First-principles data

crystal	symmetry	case	functional	calculated lowest direct bandgap [eV]
tetragonal GaB2N2P	I-4m2	at 9 GPa	HSE06 hybrid DFT	1.941